CH3CH2CH2CH2(ads) → CH3CH2CHCH2(ads) + H(ads) on the Ir(111) surface
functional: rev-vdW-DF2
remark: not checked against measurements
reaction energy for separately adsorbed reactants and products: -0.25 eV

gaseous WF5(OEt)
functional: PBE0-D3(BJ)
dipole moment of the molecule, μ: 5.03 D
E(HOMO): -10.11 eV
theoretical ε_LUMO − ε_HOMO: 6.55 eV
E_ZPE: 217.5 kJ/mol
standard molar entropy at 298 K: 452 J/(mol K)
harmonic wavenumber of the most intense infrared absorption: 686 cm⁻¹

amorphous In-Ga-Zn oxide (In:Ga:Zn = 4:2:3), In atom (neighbours O at 2.04, 2.05, 2.07 and 2.08 Å; nearest metal Ga at 3.27 Å; 4.55 Å from the defect) at an O vacancy (charge +1; the missing O was bonded to 1 In, 1 Ga and 2 Zn; nearest metals Ga at 1.7 Å, Zn at 2.1 Å, Zn at 2.2 Å, In at 2.4 Å and Zn at 3.5 Å)
functional: LAK on r²SCAN geometries
remark: a learned potential made the glass; this form is never the stable one in HSE06
s-orbital spin population in the atom's PAW sphere: 0.003 electrons
p component of the local spin magnetization in the PAW sphere: 0.003 electrons
local d spin magnetization in the PAW sphere: 0.000 electrons

(111)-oriented CoSi2 with a bare surface ending in the atomic planes Si, Co, Si, surface Si atom (bonded to 2 Co and Si, and to F and C of the adsorbate; 0.6 Å above the adsorbate-free surface's top heavy atom) beside reacted CF2 (split into CF (on Co and Si) and F (on Si)), surface concentration Γ = 0.91 nm⁻²
functional: RPBE ΔSCF on r²SCAN+rVV10 geometries
remark: its lab check passed, but had no case like this; other products may be lower
binding energy Eb of the silicon 2p3/2 level with respect to the Fermi energy after calibration to one experimental line: 100.06 eV
Si 2p3/2 chemical shift referenced to the substrate's own Si 2p3/2 line: 0.56 eV

amorphous InGaZnO4 (cooled at 270 K/ps), Zn atom (with a share of the trapped electrons; neighbours O at 2.02, 2.05 and 2.08 Å; nearest metal Ga at 2.53 Å; 1.82 Å from the defect) at an O vacancy (charge 0; the missing O was bonded to 1 In, 1 Ga and 2 Zn; nearest metals Ga at 1.5 Å, Zn at 1.8 Å, In at 2.3 Å, Zn at 2.6 Å and Ga at 3.4 Å)
functional: r²SCAN
remark: not checked against measurements; a learned potential made the glass; the structure isn't a minimum in HSE06; includes a lasting rearrangement of the glass; with the core hole its sign may differ
Zn 1s binding energy shift in the initial-state approximation, relative to the Zn mean in the pristine film: 0.38 eV
initial-state Zn 1s core-level binding energy shift relative to the same atom in the defect-free structure: 0.48 eV

Ag in place of one Rh atom in the top plane of the Rh(111) surface
functional: r²SCAN+rVV10 on rescaled rev-vdW-DF2 geometries
remark: the same calculation in rev-vdW-DF2 missed its lab check on pure metals; the slab may have a lower magnetic state
ΔE_sub (Ag from Ag(s), Rh to Rh(s)): 0.05 eV
energy of the impurity at this site relative to the same kind of site 4.3 Å deep (negative means more stable here): -1.19 eV

amorphous Al2SiO5, one Ar atom, at one cell's lowest site, centred 2.45 Å from the nearest atom of the undisturbed glass, closest contact Ar to O 2.71 Å, at rest
functional: r²SCAN+rVV10
remark: a learned potential made the glass
maximum guest harmonic frequency in the frozen-host approximation: 220 cm⁻¹
2nd highest harmonic normal-mode frequency of the gas species with the glass network fixed: 160 cm⁻¹
guest harm. vib. freq. (3rd highest, glass fixed): 130 cm⁻¹

OH-covered (0001) face of α-Al2O3 bearing 15.3 bridging OH groups per square nanometre, ordered monolayer of the aminosilane C16H21NSi (O-H* + R-SiMe2(NMe2) → O-SiMe2R* + HNMe2, R = biphenyl-4-yl), Γ = 2.56 molecules nm⁻², 2/cell
functional: optB88-vdW on rev-vdW-DF2 geometries
remark: this kind of calculation missed its lab check; such changes were mostly too negative
ΔWF upon coating (vacuum-level offset, band bending not included): 0.36 eV

formation of TiF3* and an adsorbed nitrogen atom from TiNF3* on nitrogen/titanium-terminated TiN(100)
functional: harmonic transition-state theory on rev-vdW-DF2
remark: this method missed its lab check on barriers; the saddle has no imaginary mode on a rigid slab
log10 of the forward rate constant in s⁻¹ at 200 °C: -13.6
log10 of the forward rate constant in s⁻¹ at 300 °C: -8.7
log10 of the forward rate constant in s⁻¹ at 400 °C: -5.3
300 °C reverse rate constant per site at unit coverages, log10(k/s⁻¹): 13.1

hydroxylated monoclinic ZrO2(001), with 7.5 bridging OH per nm², reaction O-Hf(NMe2)3* + H2O → O-Hf(NMe2)2(OH)* + HNMe2 (co-reactant's ligand exchange; following O-H* + Hf(NMe2)4 → O-Hf(NMe2)3* + HNMe2; the grafted Hf is bonded to two O and one OH of the surface), 1.07 nm² cell
functional: r²SCAN+rVV10
remark: not checked against measurements
energy of adsorption before reaction, with negative values for bound states: -0.98 eV
overall reaction energy, from separated reactants to separated products: -0.32 eV
ΔE_rxn from the separated reactants to the separated products, at the most favourable site found: -0.96 eV
reaction energy from separated reactants to adsorbed products, before desorption: -1.12 eV
E_des of the gaseous product: 0.80 eV

cubic scandia [Ia-3, #206], P_{i}
functional: HSE
remark: a lower state may be missing; the guest may have taken a host atom's site; the host's gap may be too narrow; this method missed its lab check
(−/3−) CTL above the VBM: 4.63 eV
(−/3−) CTL below the CBM: 1.08 eV

the reaction CH4* → CH3* + H* on Si-terminated ZrSi2(021) (axes c < a < b)
functional: rev-vdW-DF2
C–H distance in the transition state, breaking bond: 1.66 Å
transition-state imaginary-mode wavenumber with immobile slab atoms, sign dropped: 592 cm⁻¹
net QTAIM charge on the adsorbate in the transition state: -0.72 e
zero-point vibrational energy correction to the forward reaction barrier: -0.12 eV

reaction cyclo[CCCHCHCH]* → CHCHCHCC* on Al-terminated RuAl(100) precovered with 5.6 Cl per nm², simulation cell of 1.07 nm² in the surface plane
functional: RPBE//rev-vdW-DF2
remark: not checked against measurements; the layer rearranges into a higher form than its reference, and a lower one may exist; the surface itself rearranges; the search may have missed a lower arrangement of the layer
reaction energy for separately adsorbed reactants and products: 0.98 eV

the reaction 2 Ni(iPr-dad)2(g) + SiCl4(g) + 2 H2(g) → Ni2Si(s) + 4 iPr-dad(g) + 4 HCl(g), iPr-dad: 1,4-diisopropyl-1,4-diazabutadiene
functional: ωB97M-V with measured sublimation enthalpies and rev-vdW-DF2's formation energy of the solid
remark: this method missed its lab check
ΔH(298 K) of reaction: 1.68 eV

amorphous Si3N4 surface with 4.3 NH2 nm⁻² and 4.3 NH nm⁻², reaction [C7H5O2]* + MoO2Cl2 → Cl* + [C7H5O2]MoO2Cl at a full inhibitor layer of benzoic acid (bound by PhCOOH + NH2* → C7H5O2* + NH3; 4.3 per nm²), less one molecule per cell,, lateral cell area: 1.16 nm²
functional: r²SCAN+rVV10
remark: not checked against measurements; from a constrained structure, not a true saddle; its edge-sharing tetrahedra may be unusually reactive; one patch of a glass that a learned potential made; the slab has a lower form; the true top may be higher
transition-state energy relative to the separated reactants: 0.80 eV
reaction barrier from the adsorbed state: 1.43 eV

tantalum disilicide [P6222, #180], vacancies created by randomly removing Si atoms, concentration 9% on the silicon sublattice, 5.8 per 100 sites overall
functional: GGA-PBEsol
N(EF): 0.34 states/(eV atom)

tBuCOOH adsorbed on bare α-MoO3(010), coverage 0.77 per nm², intact
functional: rev-vdW-DF2//r²SCAN+rVV10
adsorption energy E_ads (negative = exothermic): -0.44 eV

wurtzite AlN with Yb on 4.17% of the cation sites, stress-free, one quasi-random Al46Yb2N48 cell
functional: GGA-PBEsol
static dielectric constant perpendicular to c at fixed strain: 8.50
c-axis static dielectric constant, strain-clamped: 10.16

diplatinum silicide (211) [I4/mmm, #139], outer planes as cut: Pt/Pt/Si/Pt at depths of 0.0/0.8/1.3/1.7 Å, axes: 4.0 × 4.0 × 6.0 Å
functional: optB88-vdW//rev-vdW-DF2
remark: not checked against measurements
specific surface energy (at mid-range chemical potentials): 1.90 J m-2

AlMe2Cl adsorbed on 4H-SiC(0001), with one H on each top Si atom, coverage 1.02 per nm², intact
functional: CCSD(T)-corrected RPA+rSE//r²SCAN+rVV10
remark: not checked against measurements; the cluster correction is less sure than usual; counts from the monomer, though the vapour can be largely dimers
adsorption energy E_ads (negative = exothermic): -0.33 eV

Ru_4 on single-layer MoS2, most stable configuration found, no reaction with the surface
functional: GGA-PBEsol
remark: the same calculation in r2SCAN+rVV10 missed its lab check; rests on an intact structure that is metastable against reacting with the surface
ΔE of fission into supported clusters of size 2 and 2: 2.67 eV

anatase TiO2:La,Mo (2 La and 1 Mo at Ti sites, 8-formula-unit cell), lowest in energy of the arrangements tried, relaxed to σij = 0, P1 space group, ideal anatase frame with a ≤ b, one domain, fixed-strain response at 0 K
functional: DFT-LDA
remark: the same calculation in r2SCAN+rVV10 missed its lab check; the anatase cell is probably only metastable; the anatase cell is partly reconstructed
minimum eigenvalue of the total (electronic + ionic) dielectric tensor: 16.5
middle eigenvalue of the static dielectric tensor: 30.0
static relative permittivity εr (maximum principal value): 40.1

W(110) (clean surface), reaction [C4H3N]H* + Hf(NMe2)4 → [C4H3N]Hf(NMe2)3* + HNMe2 (Hf(NMe2)4 = tetrakis(dimethylamido)hafnium) at a full inhibitor layer of pyrrole (bound by pyrrole → C4H4N* + ½ H2; 4.7 per nm²), lateral cell area: 1.48 nm²
functional: rev-vdW-DF2//r²SCAN+rVV10
remark: not checked against measurements
reaction energy from the separated reactants to the adsorbed products: -0.21 eV
energy of the separated products relative to the separated reactants: 0.31 eV

perovskite SrTiO3:Ba (4 Ba_Sr per 8 f.u.), one quasi-random cell, (001) film at +1% biaxial strain, space group Ama2
functional: r²SCAN+rVV10
remark: not checked against measurements; for one orientation of the dopants
elastic strain energy relative to the stress-free state: 6.4 meV per formula unit
mean biaxial stress (negative if compressive): 1.7 GPa